Calculated properties

Calculations on the gas-phase ion-pair formation e⁻ + InCpMe → InMe⁺ + Cp⁻ + e⁻ with B2GP-PLYP-D3(BJ)//ωB97X-D3(BJ) (remark: not checked against measurements) yield a thermochemical onset at 0 K of 6.74 eV.
Calculations on C at an interstitial site in alpha-Ge with r2SCAN with HSE06 band edges (remark: an unsure finite-size correction; a lower state may be missing; spin-orbit coupling matters here, and is left out; a charge may not be stable; this method missed its lab check) yield a (+/0) charge transition level above the VBM of 0.35 eV, a donor ionization energy (+/0) of 0.41 eV, an acceptor ionization energy (0/−) of 0.43 eV and a (0/−) charge transition level below the CBM of 0.32 eV.
Calculations on the 60 In atoms in amorphous In-Ga-Zn oxide (In:Ga:Zn = 10:1:1) (defect-free, quenched sample 3) with r²SCAN (remark: not checked against measurements; a learned potential made the glass) yield a std dev of initial-state ΔBE(In 1s) over atomic sites of 0.27 eV, a most negative deviation of the initial-state indium 1s binding energy from its mean of -0.79 eV and a maximum ΔE<sub>B</sub>(In 1s) (initial-state, relative to the atoms' mean) of 0.64 eV.
With HISS, we obtain for near-interface oxygen vacancy in a-Al<sub>2</sub>O<sub>3</sub>/a-InGaZn<sub>4</sub>O<sub>7</sub> (6.4 Å into the amorphous InGaZn4O7 from interface 1, total charge +1, reaction: H in the O vacancy → the vacancy + H on a nearby anion) (remark: one path at one site in one model; the products have a lower arrangement; not checked against measurements) a reverse reaction barrier of 1.25 eV and a ΔE<sub>rxn</sub> of -0.15 eV.
Calculations on [AgCl(OH)]⁻ in aqueous solution (linearly coordinated, singlet spin state) with B3LYP-D4/C-PCM with 12 explicit outer waters yield a mean Ag–Cl bond distance of 2.383 angstrom, an average Ag–O(hydroxide) bond length of 2.110 angstrom, a number of H-bonds donated to outer-shell waters of 0.00 and a number of H-bonds accepted by the solute from the outer waters of 4.
With r2SCAN+rVV10, we obtain for WZ AlN(0001) between B-terminated ZrB<sub>2</sub>(0001) plates with no voltage across them (8 cation monolayers, AlB<sub>2</sub>-structured ZrB<sub>2</sub> epitaxially strained to the film, atomically sharp interfaces, single domain, layers counted from the interface P points away from) (remark: not checked against measurements) an out-of-plane polar cation–anion displacement in cation layer 7 of 0.61 angstrom and an out-of-plane polar cation–anion displacement in cation layer 8 of 0.62 angstrom.
Calculations on the reaction Mo(N(CH3)2)3(NH2)* → Mo(HN(CH3)2)(N(CH3)2)2(NH)* on Mo/N-terminated β-Mo2N(001) with RPBE//rev-vdW-DF2 yield a barrier height from the adsorbed reactant to the transition state of 1.39 eV.
Calculations on Hf<sub>4</sub>Al<sub>3</sub> in P6/mmm with rev-vdW-DF2 yield a nearest-neighbor Al-Al distance of 2.668 angstrom, a d<sub>min</sub>(Al-Hf) of 3.012 angstrom and a nearest-neighbor Hf-Hf distance of 2.596 angstrom.
With LAK, we obtain for KAu<sub>4</sub>In<sub>2</sub> in I4/mcm (cell and coordinates from the r²SCAN meta-GGA) a ballistic conductance per unit area across the (001) plane of 0.580 ×10¹⁵ S/m², a ballistic conductance per unit area across the (100) plane of 0.294 ×10¹⁵ S/m², a ballistic conductance per unit area across the (110) plane of 0.286 ×10¹⁵ S/m², a ballistic conductance per unit area across the (101) plane of 0.477 ×10¹⁵ S/m² and a ballistic conductance per unit area across the (111) plane of 0.428 ×10¹⁵ S/m².
With r²SCAN, we obtain for P substituting for Si adjacent to H at an interstitial site in sinoite (Si<sub>2</sub>N<sub>2</sub>O) (C1 geometry, q = -2) (remark: may depend on the cell's size and k-points) a H–N bond length at the defect of 1.070 angstrom, a d(H···O) from the defect H to the closest acceptor it faces of 1.651 angstrom and a net integrated spin magnetization of 0 μB.
Calculations on a surface Ir atom (bonded to 9 Ir, and to Si of the adsorbate; 0.1 Å above the adsorbate-free surface's top heavy atom) beside reacted SiH3 (split into SiH (on Ir) and 2 × H (on Ir)) on bare Ir(111) slab (coverage 0.98 × 10¹⁴ cm⁻²) with r2SCAN+rVV10 (remark: other products may be lower) yield a lower end of the Ir–Ir bond-length range of 2.64 angstrom, a largest bonded Ir–Ir distance of 2.88 angstrom and a bond length between surface Ir and adsorbate Si of 2.28 angstrom.
Calculations on the cesium–osmium neutral-atom pair in isolation (lowest-energy state found, zero impact parameter, as a function of c.m. collision energy) with scalar-relativistic CCSD(T) (remark: not checked against measurements; less sure, as one determinant describes the pair poorly) yield an internuclear separation at closest approach for E = 300 eV of 1.025 angstrom.
Calculations on the gas-phase reaction Co(acac)3 + H2 → CoH(acac)2 + Hacac (acac: acetylacetonato) with r2SCAN-D4//PBE0-D3(BJ) (remark: not checked against measurements) yield a ΔH(298 K) of reaction of 116.4 kJ/mol.
Calculations on a surface Ru atom (bonded to 6 Al and 4 Ru, and to 3 C and Ru of the adsorbate; 0.4 Å above the adsorbate-free surface's top heavy atom) beside reacted (benzene)(1,3-cyclohexadiene)ruthenium (split into C12H13Ru (on Al and Ru) and H (on Ru)) on bare RuAl(110) (coverage 1.00 per nm²) with r2SCAN on r2SCAN+rVV10 geometries (remark: other products may be lower) yield a ground-state q<sub>Bader</sub>(Ru) of -1.07 e and a final-state partial charge on Ru from Bader analysis, including the charge of the core hole of -1.05 e.
With r²SCAN, we obtain for a free-standing 1.25 nm diameter [110] nanowire of NbP in I41md (36 atoms per repeat, as Nb18P18, 300 K, current along the wire) (remark: not checked against measurements; partly reconstructed from the ideal cut; magnetic here, unlike the bulk, perhaps spuriously; functionals differ widely on its moments; its moments gain little, and may vanish with more k-points; the k-mesh may miscount a channel) a Sharvin conductance of 2.31 G₀, an area-normalized ballistic conductance of 0.146 ×10¹⁵ S/m², a (G<sub>bal</sub>/A)/(G<sub>bal</sub>/A)_bulk of 2.21, a conductivity normalised by its bulk value at the same constant τ of 0.904 and a majority-spin ballistic conductance fraction G<sub>maj</sub>/(G<sub>maj</sub> + G<sub>min</sub>) of 60 %.
Calculations on gaseous ZrMeF (name: fluoro(methyl)zirconium) with ωB97M-V//ωB97X-D3(BJ) (remark: a ground state's spin is unsure) yield a ground-state multiplicity of 3.
Calculations on GaMe3 adsorbed on fluorinated bixbyite In2O3(111), with 3.4 bridging F per nm² (coverage 0.56 per nm², intact) with RPBE-D3//r2SCAN+rVV10 (remark: not checked against measurements; at best metastable, as a reacted form is lower in r2SCAN+rVV10) yield an electronic adsorption energy ΔE<sub>ads</sub>, exothermic negative of -0.78 eV.
With r²SCAN, we obtain for cleavage through a sheet of Ag on Al sites in the (111) plane of Al in Fm-3m (3.63 Ag per nm² or 1 per 4 primitive cells of the plane, neutral cell, cut between atomic planes 2.30 Å apart, with Ag on the relaxed surface after cleaving) a partial charge on silver from Bader analysis of -0.83 e, a d<sub>min</sub>(Ag-Al) of 2.821 angstrom and a signed perpendicular distance Δz of Ag above the outermost atom of the host of 0.07 angstrom.
With rev-vdW-DF2//r2SCAN+rVV10, we obtain for the reaction AlCl3(g) → AlCl2* + Cl* (dissociative adsorption) at the two atoms of one dimer (bare Si and bare Si) on otherwise passivated Si(001)-(2×1):Cl surface (cell area 2.36 nm²) (remark: r2SCAN+rVV10 missed its lab check on barriers) an activation energy E<sub>a</sub> measured from the adsorbed state of 0.10 eV, a relative energy of the TS (separated reactants = 0) of -1.73 eV and an activation barrier for the reverse reaction of 0.11 eV.
Calculations on isolated Ru_ad on Co(0001) (biaxial tension, ε = 1.5%) with transition-state theory on RPBE (remark: not checked against measurements; only a scale, as the barrier is under 3 kT) yield a single-path hopping rate in the most favourable direction at 250 °C of 1.4e+11 s⁻¹ and a single-path hopping rate in the most favourable direction at 400 °C of 2.6e+11 s⁻¹.
Calculations on the reaction RhCl(CO)2* + BH2* → Rh(CO)2* + BH2Cl* on Rh(111) with harmonic transition-state theory on rev-vdW-DF2 (remark: this method missed its lab check on barriers) yield a common logarithm of the rate constant of the forward reaction in s⁻¹ per site, at 200 °C and unit coverages of 5.6, a common logarithm of the rate constant of the forward reaction in s⁻¹ per site, at 300 °C and unit coverages of 6.8, a common logarithm of the rate constant of the forward reaction in s⁻¹ per site, at 400 °C and unit coverages of 7.6 and a 300 °C reverse rate constant per site at unit coverages, log10(k/s⁻¹) of 8.5.
Calculations on Se substituting for O in alpha-quartz SiO<sub>2</sub> in P3<sub>2</sub>21 (in the q = 0 charge state) with r²SCAN (remark: such values missed their lab check) yield an initial-state O 1s core-level binding energy shift relative to the pristine crystal for an atom 2.9 Å from the defect center of -0.05 eV, an initial-state O 1s core-level binding energy shift relative to the pristine crystal for an atom 3.0 Å from the defect center of -0.05 eV, a mean initial-state O 1s binding energy shift from the pristine crystal for 2 atoms at 3.1 Å from the defect centre, 3rd highest in value of 3 inequivalent sets there of -0.04 eV, an O 1s BE(defective) − BE(pristine), initial state only, single atom, 2nd highest value of 3 kinds of site at 3.1 Å from the defect centre of 0.03 eV, an initial-state ΔE<sub>B</sub>(O 1s), defective minus perfect crystal, for a single atom 3.1 Å from the defect centre (highest signed value of 3 site types there) of 0.09 eV and an initial-state O 1s core-level binding-energy shift relative to the perfect crystal (single atom 3.2 Å from the defect center, lower value of the 2 inequivalent sites at that distance) of -0.11 eV.
With transition-state theory on optB88-vdW//r2SCAN+rVV10, we obtain for tetrakis(dimethylamido)hafnium adsorbed on a full inhibitor layer of (dimethylamino)trimethylsilane (bound by SiMe3(NMe2) → SiC5H14N* + ½ H2; 2.0 per nm²) on W(110) (clean surface) (surface cell area 1.48 nm²) (remark: not checked against measurements; with estimated vibrations) a log10 of the molecular desorption rate constant in s⁻¹ at 150 °C of 9.8, a log10 of the molecular desorption rate constant in s⁻¹ at 250 °C of 11.6 and a log10 of the molecular desorption rate constant in s⁻¹ at 350 °C of 12.8.
With ωB97M-V/C-PCM//B3LYP-D4, we obtain for the aqueous cleavage of the Ga-N bond of Ga(OH)2(H2O)-NHGa(OH)2(H2O) (a cluster model of GaN) by NH2OH (by its O) (3 additional explicit water molecules, 1 M etchant, pathway in which the metal first binds the incoming group) (remark: this method missed its lab check; includes the metal's uptake of water; the metal may hold too few waters; forms with a further bridge, which can be much lower, were left out) a Gibbs energy change ΔG for forming the prereaction complex from the separated reactants at 25 °C of -17.5 kJ/mol, a Gibbs energy of activation Δ‡G for TS1 measured from the isolated reactants (formation of the Ga-O bond, 25 °C) of 31.8 kJ/mol, a ΔG(INT) relative to isolated reactants (bond unbroken, new metal-bound group other than H₂O, T = 25 °C) of -20.3 kJ/mol, a Gibbs energy at 25 °C of the second transition state, where the gallium–nitrogen bond breaks, referenced to infinitely separated reactants of 40.7 kJ/mol and a G(product complex) − G(separated reactants) at 25 °C of -27.1 kJ/mol.